At the DFT (r2SCAN) level, the 193Ir Mössbauer spectrum of CaLaIr4Ga4 in P4/mmm shows an isomer shift against Ir metal (Ir) of -0.29 mm/s.

According to r²SCAN+rVV10, ZnIn2Se3S in P1 has a volume of 26.0 Å³/atom.

According to DFT (r2SCAN), LiAcAgGe2 in No. 119 has a permittivity at 633 nm (ε1) of 2.1 and a permittivity at 633 nm (ε2) of 12.

At the r²SCAN+U level, NiPdV2O8 in No. 164 shows an energy above hull of 133 meV/atom and a density of 4.42 g/cm³.

At the DFT (r2SCAN) level, Hf4RuRh3 in No. 123 shows an absorption of a small sphere in water (400 to 700 nm) of 17 μm²/μm³ and an absorption of a small sphere in water (700 to 1350 nm) of 7.7 μm²/μm³.

At the DFT (r2SCAN) level, Bi2O2S in No. 139 (remark: elastically unstable) shows a density of 9.03 g/cm³.

At the r²SCAN+U level, CuAt2O6 in No. 4 shows a volume of 14.0 Å³/atom.

At the r²SCAN+rVV10 level, AuGeTe in No. 31 shows a unscreened plasma energy of free electrons of 3.71 eV, a least unscreened plasma energy over polarisations of 1.42 eV, a lowest plasmon of 1.11 eV, a width of clear window above plasmon of 0.00 eV, a sunlight absorbed by an opaque piece of 51 % and a daylight through a 10 nm film of 19 %.

At the DFT (r2SCAN) level, LaPd2Al in No. 194 shows an elastic constant (C11) of 156 GPa, an elastic constant (C12) of 78.3 GPa, an elastic constant (C13) of 63.4 GPa, an elastic constant (C33) of 110 GPa and an elastic constant (C44) of 26.6 GPa.

According to r²SCAN+rVV10, In5Ga2Bi2 in Cmce has an electrons per atom (filled shells, In 5s) of 1.3, a band centre from the Fermi level (filled shells, In 5s) of -4.54 eV, an electrons per atom (filled shells, In 5p) of 1.6, an electrons per atom (filled shells, Ga 4s) of 1.2, a band centre from the Fermi level (filled shells, Ga 4s) of -5.87 eV and an electrons per atom (filled shells, Ga 4p) of 2.1.

According to r²SCAN+rVV10, C4H6ClLiO6 in P-1 has a bulk modulus of 16 GPa.

At the r²SCAN+rVV10 level, C20H8F10O4 in No. 2 shows a nearest neighbours (C–H) of 1.08 Å, a nearest neighbours (C–O) of 1.22 Å, a nearest neighbours (C–F) of 1.33 Å and a nearest neighbours (C–C) of 1.35 Å.